Computed values

crystal; symmetry; theory; states at the Fermi level [per eV per atom]
La2Pd5Sn; I4mm, No. 107; DFT (r2SCAN); 0.12
La4GeSbTe2; P2/m; r²SCAN+rVV10; 0.29
GaGe3Pt4Y2; P-4m2, No. 115; DFT (r2SCAN); 0.49
Hf2PdSb; P2_1/m, No. 11; DFT (r2SCAN); 0.55
Mg12In5Bi2; C2/m; DFT (r2SCAN); 0.39
Fe2P2Sc; I4/mmm, No. 139; DFT (r2SCAN); 0.46
AuRh4Ti5; Pmmm, No. 47; DFT (r2SCAN); 0.81
B6Nb2V3; Cmmm, No. 65; DFT (r2SCAN); 0.35
Ni6SrZn6; Immm, No. 71; DFT (r2SCAN); 0.50
FeSiTa; P-62m, No. 189; DFT (r2SCAN); 0.42
Co2InPr; Pmma, No. 51; DFT (r2SCAN); 0.51
BiSn3V12; Pmmm, No. 47; DFT (r2SCAN); 0.83
As2NiY6; P-62m, No. 189; DFT (r2SCAN); 0.52
Bi2Li3Y; P-3m1, No. 164; DFT (r2SCAN); 0.016
GeIn7O8Pt; F-43m, No. 216; DFT (r2SCAN); 0.19
Hf3NTi; C2/m, No. 12; DFT (r2SCAN); 0.96
Nb5Ru4Si4; I4/m, No. 87; DFT (r2SCAN); 0.44
NNi2W3; P4_132, No. 213; DFT (r2SCAN); 0.39
As2K3Te4; C2/c, No. 15; r²SCAN+rVV10; 0.36
Tb3Tl5; Cmcm, No. 63; DFT (r2SCAN); 0.48
Cr3Ga; Fm-3m, No. 225; DFT (r2SCAN); 0.16
CaIn2PdPt; P4/nmm, No. 129; DFT (r2SCAN); 0.46
HfCoIn; P-62m; DFT (r2SCAN); 0.69
TiTaSi; Fddd; DFT (r2SCAN); 0.66